A C-on-Si antisite (CSi) in beta-silicon carbide (global-minimum configuration found for each charge state) was studied in HSE06 (remark: not checked against measurements), where its defect relaxation volume for q = 0 equals -10.0 Å3, its strain derivative of the formation energy in charge state 0 under tensile biaxial strain in the (001) plane equals 193 meV/% and its dE_f/dε (uniaxial stress ∥ [110], tensile ε > 0, q = 0) equals 102 meV/%.